DFT results

| formula | symmetry | system | theory | remark | result |
|---|---|---|---|---|---|
| anatase (TiO<sub>2</sub>) | - | iron on the titanium site, charge 0, spin 2, about D2d symmetry | HSE06 | - | integrated spin density summed over all Fe sites 3.60 electrons; integrated spin density summed over all O sites 0.31 electrons; integrated spin density summed over all Ti sites 0.09 electrons |
| wurtzite GaN | P6<sub>3</sub>mc | iron interstitial, charge +3, spin 5/2, about C3v symmetry | PBEsol on HSE06 geometries | - | integrated spin density summed over all Fe sites 3.46 electrons; integrated spin density summed over all Ga sites 0.14 electrons; integrated spin density summed over all N sites 1.40 electrons |
| diamond cubic Si | - | complex formed by an iron interstitial and gallium at a substitutional site, charge 0, spin 3/2, about C3v symmetry | PBEsol on HSE06 geometries | - | integrated spin density summed over all Fe sites 2.22 electrons; integrated spin density summed over all Ga sites 0.08 electrons; integrated spin density summed over all Si sites 0.70 electrons |
| beta-Ga<sub>2</sub>O<sub>3</sub> | - | iron on the gallium site, charge +1, spin 2, on the Ga site with 6 O at a mean 2.00 Å, about C1 symmetry | DD-PBE0 on HSE06 geometries | the ground state is unsure | integrated spin density summed over all Fe sites 3.66 electrons; integrated spin density summed over all Ga sites 0.04 electrons; integrated spin density summed over all O sites 0.30 electrons |